Crystal  System  Functional  Remark  Peak cross-section of the O K-edge absorption (1st of 3 peaks) [Mb]  Peak cross-section of the O K-edge absorption (2nd of 3 peaks) [Mb]  Peak cross-section of the O K-edge absorption (3rd of 3 peaks) [Mb]
In-Ga-Zn oxide (amorphous, 1:4:1 metal atomic ratio)  O atom (neighbours Ga at 1.80 Å (which has 4 O), In at 2.03 Å (5 O)), defect-free, quenched sample 2, 1 eV broadening, energy scale calibrated to ZnO's measured peak  r2SCAN with half a core hole  not checked against measurements; a learned potential made the glass  1.03  0.88  0.74